Calculated properties

[r2SCAN+rVV10] α-cristobalite SiO2(101) surface with 4.9 single silanol groups per nm², band of the scissor of CH2 bonded to C and O (3 modes per cell) at the reacting site after the step O-H* + Hf(OEt)4 → O-Hf(OEt)3* + EtOH, computational cell 1.6 nm² in area (remark: such values missed their lab check in r2SCAN+rVV10; the product may have lower forms): intensity-weighted harmonic frequency ΣI_iω_i/ΣI_i = 1503 cm^-1, harmonic vibrational frequency upon H-to-D isotopic substitution = 1114 cm^-1
[r2SCAN+rVV10] clean Ru(0001) surface, gain peak (mostly the symmetric C-H stretch of CH3 bonded to In) in the infrared difference spectrum (after less before, reacting groups only, field normal to the surface, 20 cm-1 line width) of the step InMe3 → InMe2* + Me*, computational cell 1.0 nm² in area (remark: such values missed their lab check in r2SCAN+rVV10; the product may have lower forms): harmonic vibrational frequency = 3014 cm^-1
[r²SCAN] zircon-type ZrSiO4, defect pair of an Y substitutional on Zr and interstitial H, charge 0, C1 symmetry, local vibrational mode: the highest of 4, mainly a stretch of O-H (remark: the structure may be metastable in r2SCAN; rough, as the stretch pulls hard on its neighbours): harmonic frequency = 3224 cm^-1, ω_harm (defect H → D) = 2348 cm^-1, harmonic wavenumber after ¹⁶O → ¹⁸O isotopic substitution of one oxygen atom 0.99 Å from the defect's hydrogen = 3213 cm^-1
[rev-vdW-DF2] NH2/NH-terminated β-Si3N4(0001) (6.0 NH2 nm⁻², 6.0 NH nm⁻²), band of the antisymmetric Si-N stretch of NH bonded to two Si (one mode per cell) at the reacting site before the step Ru(chd)(CO)3 → Ru(chd)(CO)2* + CO (chd = 1,3-cyclohexadiene), computational cell 1.5 nm² in area (remark: such values missed their lab check in r2SCAN+rVV10; less sure, as it couples to atoms that were held): harmonic vibrational frequency = 926 cm^-1
[PBEsol] a-InGaZnO4 with 6.9 surface OH sites per nm², band of the bend of OH bonded to Ga and In (the lower in wavenumber of 2 such; one mode per cell) at the reacting site after the step O-H* + TiCl4 → O-TiCl3* + HCl, computational cell 1.2 nm² in area (remark: such values missed their lab check in r2SCAN+rVV10; one small patch, and a learned potential made the glass; the product may have lower forms): harmonic vibrational frequency = 598 cm^-1
[PBEsol] GaN(10-10), with one NH2 on each top Ga and one H on each top N, band of the bend of NH bonded to three Ga (the higher in wavenumber of 2 such; one mode per cell) at the reacting site before the step N-H* + SiMe3(NMe2) → N-SiMe3* + HNMe2, 1.0 nm² cell: harmonic vibrational frequency = 1035 cm^-1
[PBEsol] H/Si(110) (H-capped everywhere but the reacting site), band of the antisymmetric B-Cl stretch of Cl bonded to B (one mode per cell) at the reacting site after the step BCl3(g) → BCl2* + Cl* (at two bonded surface atoms (bare Si and bare Si)), computational cell 1.3 nm² in area (remark: the product may have lower forms): harmonic vibrational frequency = 885 cm^-1
[PBEsol at r2SCAN's lattice] monoclinic HfO2, defect pair of a Si substitutional on Hf and a W substitutional on Hf, charge 0, C1 symmetry, local vibrational mode: the 2nd highest of 2, mainly a stretch of O-Si (remark: its lab check passed, but had no case like this; may lie within the host's longitudinal optical band): harmonic frequency = 816 cm^-1
[r2SCAN+rVV10] bare Mo(110), gain peak (mostly the symmetric C-H stretch of CH3 bonded to Pt) in the infrared difference spectrum (after less before, reacting groups only, field normal to the surface, 20 cm-1 line width) of the step Pt(MeCp)Me3 → Pt(MeCp)Me2* + Me*, 1.1 nm² cell (remark: such values missed their lab check in r2SCAN+rVV10; other bonds also changed, which the equation doesn't show; the product may have lower forms): harmonic vibrational frequency = 2990 cm^-1
[RPBE at r2SCAN's lattice] 4H-SiC, defect pair of a Be substitutional on Si and interstitial O, 4H polytype, charge 0, Cs symmetry, local vibrational mode: the highest of 2, shared by the defect's Be and O: harmonic vibrational frequency (96-site supercell, single k-point) = 1077 cm^-1